Simulation summary

La2Mn2O3Se2 (space group I4/mmm), (100) surface, 6.0 Å film by r2SCAN meta-GGA (remark: not the ground state) => electronic DOS in a window of about ±0.2 eV centered on the Fermi energy 0.119 states/eV per atom, spin polarization near the Fermi level 21.50 %, largest on-site spin moment 4.262 Bohr magnetons
Sr2Cu(010) surface (space group C2/m), 4.3 Å film by r2SCAN meta-GGA (remark: doubtful) => electronic DOS in a window of about ±0.2 eV centered on the Fermi energy 0.736 states/eV per atom
HfGa2(100) surface (space group Cmmm), 7.9 Å film by r2SCAN-L => electronic DOS in a window of about ±0.2 eV centered on the Fermi energy 0.542 states/eV per atom
PtPd3Cu3(0001) surface (space group R-3), 8.7 Å film by r2SCAN meta-GGA => electronic DOS in a window of about ±0.2 eV centered on the Fermi energy 0.985 states/eV per atom
CoNiCu4(010) surface (space group Cm), 3.7 Å film by r2SCAN meta-GGA => electronic DOS in a window of about ±0.2 eV centered on the Fermi energy 0.482 states/eV per atom, largest on-site spin moment 2.147 Bohr magnetons
Ti4TaAl5(110) surface (space group P2/m), 7.7 Å film by HSE06 hybrid DFT => electronic DOS in a window of about ±0.2 eV centered on the Fermi energy 0.515 states/eV per atom
SrZnGa2 (space group Cmcm) by rev-vdW-DF2 => electronic DOS in a window of about ±0.2 eV centered on the Fermi energy 0.361 states/eV per atom
Ba4TeI4 (space group C2/m) by HSEsol => electronic DOS in a window of about ±0.2 eV centered on the Fermi energy 0.360 states/eV per atom
Pd2Ni (space group I4/mmm) by DFT (PBEsol) => electronic DOS in a window of about ±0.2 eV centered on the Fermi energy 1.507 states/eV per atom, average Fermi velocity 2.920 10⁵ m/s, spin polarization near the Fermi level -70.98 %, largest on-site spin moment 0.909 Bohr magnetons
W2RuPt(100) surface (space group I4/mmm), 7.8 Å film by BEEF-vdW (remark: doubtful) => electronic DOS in a window of about ±0.2 eV centered on the Fermi energy 0.928 states/eV per atom
CTa2, (11-20) film, about 8 Å thick by DFT-LDA => electronic DOS in a window of about ±0.2 eV centered on the Fermi energy 0.643 states/eV per atom
Ni2B(110) surface (space group Fm-3m), 8.5 Å film by vdW-DF2 => electronic DOS in a window of about ±0.2 eV centered on the Fermi energy 0.396 states/eV per atom
Pd3Se(100) surface (space group Cmcm), 3.8 Å film by r2SCAN meta-GGA => electronic DOS in a window of about ±0.2 eV centered on the Fermi energy 0.797 states/eV per atom
Cu2SbTe3(010) surface (space group Cc), 22.0 Å film by r2SCAN meta-GGA => electronic DOS in a window of about ±0.2 eV centered on the Fermi energy 0.511 states/eV per atom
Co2PtSi2 (space group P4/mbm) by r2SCAN-L => electronic DOS in a window of about ±0.2 eV centered on the Fermi energy 0.586 states/eV per atom
MnAl, thin film exposing the (100) face, about 8 Å thick (on the ordered crystal's own axes) by DFT-LDA => electronic DOS in a window of about ±0.2 eV centered on the Fermi energy 0.894 states/eV per atom, spin polarization near the Fermi level -32.96 %, largest on-site spin moment 2.470 Bohr magnetons
Pd8SbTe2, thin film exposing the (100) face, about 7 Å thick (on the ordered crystal's own axes) by HSE06 hybrid DFT => electronic DOS in a window of about ±0.2 eV centered on the Fermi energy 0.204 states/eV per atom
Sn3AsTe2(001) surface (space group C2/m), 19.7 Å film by HSE06 hybrid DFT => electronic DOS in a window of about ±0.2 eV centered on the Fermi energy 0.346 states/eV per atom
ZrCoCu2(100) surface (space group I4/mmm), 7.2 Å film by HSE06 hybrid DFT => electronic DOS in a window of about ±0.2 eV centered on the Fermi energy 0.421 states/eV per atom
BaInGa2Ge(100) surface (space group C2), 9.7 Å film by DFT-LDA (remark: doubtful) => electronic DOS in a window of about ±0.2 eV centered on the Fermi energy 0.375 states/eV per atom
Hf3Se2 (space group I4/mmm), sheet, 1 layer by optB86b-vdW (remark: doubtful: the average over energy may be far from the value at the Fermi level itself, and can even change the other way) => electronic DOS in a window of about ±0.2 eV centered on the Fermi energy 0.287 states/eV per atom
RaMnSbF (space group P4/nmm), (100) surface, 9.0 Å film by DFT (PBEsol) (remark: not the ground state) => electronic DOS in a window of about ±0.2 eV centered on the Fermi energy 0.522 states/eV per atom, spin polarization near the Fermi level -16.49 %, largest on-site spin moment 3.359 Bohr magnetons
CaFePN (space group P4/nmm) by DFT (PBEsol) => electronic DOS in a window of about ±0.2 eV centered on the Fermi energy 0.335 states/eV per atom, Voigt–Reuss–Hill shear modulus 83.12 GPa, E_Hill 209.3 GPa, elastic constant C11 221.8 GPa, elastic constant C12 106.0 GPa, elastic constant C13 91.04 GPa
Rh (space group R-3m), (0001) surface, 6.5 Å film by DFT (PBEsol) => electronic DOS in a window of about ±0.2 eV centered on the Fermi energy 1.626 states/eV per atom